crystal  space group  functional  remark  ΔE_mix vs. P63/mmc Ru and P63/mmc Rh [meV atom⁻¹]
RuRh  C2/m, No. 12  LAK  doubtful: it includes the strain energy of another functional's geometry  18.78